{"compound": "cubic BN", "space_group": "No. 216", "system": "oxygen-vacancy pair (ON–VB), charge +1, spin 3/2, about C3v symmetry, nucleus: B with 4 N at 1.53 to 1.57 Å, 1.53 Å from the atom with the most spin, mean of 6 alike", "method": "hybrid DFT (HSE06)", "remark": "a state with opposed spins is lower; not HSE06's ground state; in a test radical the isotropic part was over 25% off the all-electron value", "isotropic component of the boron-11 hyperfine interaction [MHz]": -7.36, "b(¹¹B) (A∥ = a + 2b) [MHz]": 1.11}